Q: What does r2SCAN on HSE06 geometries give for La on Hf's site next to interstitial Li in monoclinic HfO2 (P21/c) (charge +1, spin 1/2, about C1 symmetry, nucleus: O with 3 Hf at 2.03 to 2.13 Å, 2.74 Å from the atom with the most spin)?
A: The N↑ − N↓ in the atom's Voronoi cell is 0.028 electrons.